Computed values

Calculations on a Zn atom (bonded to 4 O; to 5 O without the defect; 2.50 Å from the defect) at an O vacancy holding one H (charge +1; as H on metal; the missing O was bonded to 1 In, 1 Ga and 2 Zn; nearest metals Ga at 1.9 Å, Zn at 2.1 Å, Zn at 2.5 Å, In at 2.6 Å and Ga at 3.5 Å) in non-crystalline InGaZnO4 formed by cooling at 3 kelvin per picosecond with LAK on r2SCAN geometries (remark: such values missed their lab check; a learned potential made the glass) yield a quadrupole coupling C_Q of ⁶⁷Zn of -29.3 MHz.